Computed values

Task: estimate the DFT (PBEsol) result for trigonal cesium potassium iodide (CsK2I3) (P-3m1).
Answer: Debye temperature from elastic constants 115.0 K

Q: What does DFT (PBEsol) give for rhombohedral intermetallic SrPtZn2 (R-3m)?
A: The Debye temperature from elastic constants is 201.7 K.

Q: What does DFT (PBEsol) give for tetragonal barium lithium selenide (BaLi2Se2) (I4/mmm)?
A: The Debye temperature from elastic constants is 272.6 K.

Task: estimate the DFT (PBEsol) result for orthorhombic Mg2CdS2Se (Imm2).
Answer: Debye temperature from elastic constants 255.3 K

Q: What does DFT (PBEsol) give for rhombohedral intermetallic BaCuInSn (R3m)?
A: The Debye temperature from elastic constants is 207.4 K.

Task: estimate the DFT (LDA) result for Cs3RbS2 (P-4m2).
Answer: Debye temperature from elastic constants 119.5 K

Q: What does PET-OMAD-S (machine-learned potential) give for open-framework Si (Si24) (Cmcm)?
A: The Debye temperature from elastic constants is 532.3 K.
When Si (diamond, Fd-3m) is measured, the Debye temperature is 640 K (300 K).

Task: estimate the DFT (PBEsol) result for monoclinic yttrium scandium carbide (Y4Sc2C3) (C2/m).
Answer: Debye temperature from elastic constants 311.5 K